First-principles data

At the r2SCAN+D3(BJ) level, La<sub>6</sub>GeBi<sub>2</sub> (Amm2) shows a volume of 32.3 Å³ per atom.

According to SCC-DFTB+LJ (tight binding), C<sub>24</sub>H<sub>28</sub>N<sub>2</sub>O<sub>4</sub> (C2/c) (at 1 gigapascals) (remark: doubtful) has a hole mass (harmonic mean over directions) of 4.445 m_e.

According to PET-MAD-S 1.6 (machine-learned potential), GaCd<sub>3</sub>Sr<sub>4</sub> (Pmm2) has a volume of 34.5 Å³ per atom.

According to PET-OMat-S (machine-learned potential), InHgCsCl<sub>6</sub> (P312) has a formation energy of -1.35 eV per atom.